DFT results

tetragonal ScMg5Ag4 [P4/mmm] by r2SCAN => L* value 86, a* (CIELAB colour) 1, CIE 1976 b* coordinate -3, chroma C* 3
hexagonal ZrCuZn [P-6m2] by r2SCAN => L* value 84, a* (CIELAB colour) -1, CIE 1976 b* coordinate 9, chroma C* 9